DFT results

Task: estimate the PBEsol result for perovskite BaTiO₃ with 2 substitutional In_Ti and 1 V_O in 8 formula units (stress-free P1 structure, lowest-energy arrangement identified) (remark: not checked against measurements).
Answer: softest optical mode frequency at Γ (39 atoms per cell, LO-TO splitting not included) 84 cm^-1 and highest optical phonon frequency at q = 0 (39-atom cell, no non-analytical correction) 832 cm^-1